Calculated properties

| crystal | symmetry | case | method | remark | result |
|---|---|---|---|---|---|
| FrMnSb | P4/nmm | - | TASK | - | largest spin moment on one atom 4.432 μB |
| (1 0 0)-oriented tetragonal CaAlSi surface | I41md | 12.6-Å-thick slab | r2SCAN meta-GGA | - | mean distance to the nearest neighbour 2.666 Å; distance between the film's outermost nuclei 11.16 Å; shortest distance between two atoms 2.397 Å |
| rhombohedral LuLaO2 | R-3m | - | HSE06 hybrid DFT | - | density of states within about 0.4 eV of the Fermi level 0.158 states/eV per atom |
| W2RuPt | I4/mmm | - | r2SCAN meta-GGA | - | formation energy -0.16 eV per atom |
| hexagonal CaZnSi | P63/mmc | neutral Va_Si, 24 atoms per supercell | HSEsol | - | density of states within about 0.4 eV of the Fermi level 0.292 states/eV per atom |
| RuNi3Cu2 | P3m1 | - | DFT (PBEsol) | - | formation energy 0.11 eV per atom |
| rhombohedral Sc5Hf3N8 | R-3m | P_N (next to 3 Hf and 3 Sc), on 1 of 16 sublattice sites | HSE03 | - | density of states within about 0.4 eV of the Fermi level 0.172 states/eV per atom |
| tetragonal LaAu2GaSi | P4/nmm | - | TM | - | calculated band gap 0.00 eV |
| monoclinic ZnCdHg6S4Te2Se2 | Cm | - | PET-OMAD-S (machine-learned potential) | - | highest zone-centre vibration of the computed cell 278.9 cm⁻¹; energy of mixing from CdHg3S2TeSe and ZnHg3S2TeSe in the Imm2 structure -0.137 meV/atom |
| AlBP2 | Pmn21 | Ga substituting for Al, 1 in 8 | HSE06 hybrid DFT | - | calculated widest gap near the Fermi level 1.135 eV; calculated gap between filled and empty levels 1.135 eV |
| (0 0 1)-oriented orthorhombic MnCo5Ga6 surface | Immm | 12.0-Å-thick slab | r2SCAN+rVV10 | - | density of states within about 0.2 eV of the Fermi level 0.390 states/eV per atom; spin polarisation near the Fermi level 0.56 %; largest spin moment on one atom 3.515 μB |
| monoclinic SnSTe | P21/c | - | LAK | doubtful: it includes the strain energy of another functional's geometry | formation energy -0.28 eV per atom |
| tetragonal CdZnPb2As4 | I-4 | - | PET-OMAD-S (machine-learned potential) | - | formation energy 0.07 eV per atom |
| cubic perovskite SrFeO3 | Pm-3m | B substituting for O, 1 in 24 | HSE06 hybrid DFT | - | density of states within about 0.4 eV of the Fermi level 0.029 states/eV per atom; spin polarisation near the Fermi level 99.97 %; net spin moment of the cell 37 μB; largest spin moment on one atom 4.046 μB |
| (1 1 0)-oriented orthorhombic LaIrAl2 surface | Cmcm | 7.8-Å-thick slab | EV93 | - | density of states within about 0.2 eV of the Fermi level 0.728 states/eV per atom |
| Sc3Zr2Co2 | - | film, in (001) orientation,, film thickness ~15 Å, plane indexed on the ordered lattice, Y replacing the outermost Sc atoms | DFT (PBEsol) | - | mean distance to the nearest neighbour 2.535 Å; height between the outermost atoms 13.99 Å; distance from a replaced site to the nearest atom of the rest of the film 2.579 Å |
| HfGeO4 | I41/a | Pb substituting for Ge, 1 in 4 | HISS | - | calculated widest gap near the Fermi level 5.458 eV; calculated gap between filled and empty levels 5.458 eV |
| GaInAs2 | Pmc21 | (110) surface, 10.7 Å film | PET-OMat-S (machine-learned potential) | - | surface energy 0.41 J/m² |
| orthorhombic CsGaP | Immm | neutral Va_Cs, 30 atoms per supercell | optPBE-vdW | - | density of states within about 0.4 eV of the Fermi level 0.236 states/eV per atom |
| Mo2GaC MAX phase | P63/mmc | Co substituting for Mo, 1 in 16 | HSE06 hybrid DFT | - | substitution energy 1.05 eV |
| tetragonal MgY2Ga2 | P4/mbm | neutral Y_Ga, 30 atoms per supercell | SG4 | - | density of states within about 0.4 eV of the Fermi level 0.672 states/eV per atom |
| tetragonal Y3Cu2Al | P4/mmm | neutral Cu_Al, 24 atoms per supercell | DFT-LDA | - | density of states within about 0.4 eV of the Fermi level 0.804 states/eV per atom |
| tetragonal MgHgZn2Se4 | I-42m | Ag_Zn, on 1 of 8 sublattice sites | r2SCAN+D4 | - | substitution energy 2.18 eV |
| monoclinic Mn2VPO7 | Cm | Fe_Mn, on 1 of 8 sublattice sites | r2SCAN meta-GGA | - | net spin moment of the cell 39 μB; largest spin moment on one atom 4.207 μB |
| Ba3IrO6 | - | film, in (010) orientation,, film thickness ~12 Å, plane indexed on the ordered lattice, Se replacing the outermost O atoms | r2SCAN meta-GGA | - | work function 4.00 eV |
| Mg4Zn4S7Se | Pm | neutral Zn vacancy (site 3 of 4), 32-atom cell | HSE06 hybrid DFT | - | mean outward shift of the defect site's first shell of neighbours 0.110 Å; largest shift of a host atom 0.446 Å |
| rhombohedral SrCaY4S8 | R3m | - | HSE06 hybrid DFT | - | calculated widest gap near the Fermi level 3.494 eV; calculated gap between filled and empty levels 3.494 eV |
| cubic Ti6Al2C | Fm-3m | - | DFT (PBEsol) | - | bulk modulus 135 GPa |
| orthorhombic Ta2WVS8 | Imm2 | neutral Va_Ta, 24 atoms per supercell | OFR2 | - | density of states within about 0.4 eV of the Fermi level 0.500 states/eV per atom |
| (0 0 1)-oriented monoclinic Ba2Sr8Mg surface | C2/m | 8.7-Å-thick slab | HSE12s | - | calculated band gap 0.00 eV |
| orthorhombic Sc2NiPtSe7 | Imma | - | PET-OMat-S (machine-learned potential) | - | transverse speed of sound in a polycrystal 2.159 km/s; elastic Debye temperature 258.7 K |
| orthorhombic MgCd2Hg2Te5 | F222 | Sb_Te (next to 4 Hg), on 1 of 15 sublattice sites | r2SCAN meta-GGA | - | lattice constant a 6.513 Å; lattice constant b 6.508 Å; lattice constant c 32.98 Å; mean distance from the doped site to its 4 nearest neighbours 2.739 Å; change in volume per atom -0.279 % |